## gaseous SiF2BrI⁺, doublet, cation of: bromodifluoroiodosilane
ωB97X-D3(BJ) results
Hirshfeld spin population on the Br atom: 0.23
Hirshfeld spin population on the I atom: 0.76

## gaseous CFBrI2⁺, doublet, rearranged, cation of: bromofluorodiiodomethane
ωB97X-D3(BJ) results
Hirshfeld spin population on the Br atom: 0.00
Hirshfeld spin population on each I atom: 0.49